First-principles data

[r²SCAN+rVV10] MoNi3As3 [#8]: formation enthalpy = -0.3 eV/atom
[r²SCAN+U] Ni2TiO5 [#2]: formation enthalpy = -1.7 eV/atom
[r²SCAN+U] Fe4W2O9 [#9]: formation enthalpy = -1.7 eV/atom
[r²SCAN] W3Ni [#57]: formation enthalpy = 0.0 eV/atom